* a-Se52Si48: r²SCAN with HSE06's shift (remark: a learned potential made the glass) refractive index at 1550 nm 2.438
* a-As16Ge50Se34: r²SCAN with HSE06's shift (remark: a learned potential made the glass) refractive index at 1550 nm 4.284
* a-Ge22Sb22Si25Te31: r²SCAN with HSE06's shift (remark: a learned potential made the glass) refractive index at 1550 nm 4.544
* a-Ge44Sb19Se37: r²SCAN with HSE06's shift (remark: a learned potential made the glass) refractive index at 1550 nm 4.228